Computed values

Crystal, Space group, System, Theory, Remark, Emission width at 0 K (electron capture at charge -1) [eV]
monoclinic HfO2, "P2_1/c, #14", "C interstitial, total magnetic moment 1 μB for q = -1 and 0 μB for q = -2, metastable configuration at q = -1", HSE06, one charge is never the lowest (negative U); such values missed their lab check, 0.51